Calculations on Rb$_3$SbS$_3$ [P2$_1$3] with DFT-r2SCAN yield a B$_0$ of 16 GPa.
With the study of adsorption in HSE06 (starting from r2SCAN+rVV10's structures), we obtain for a pyrite-type MgTe$_2$(100) slab [Pa$\bar{3}$] a CO adsorption energy (HSE06) of -0.31 eV.
Calculations on Ba$_9$In$_4$ [I4/m] with DFT-r2SCAN yield a ρ of 4.71 g/cm3, a formation energy with respect to competing phases of 14 meV atom⁻¹, a cohesive energy of 2.55 eV per atom and a DOS at the Fermi level of 1.28 per eV per atom.
Calculations on BaOsGa$_3$ [Pm$\bar{3}$m] with DFT-r2SCAN yield an atomic volume of 22.8 A^3/atom.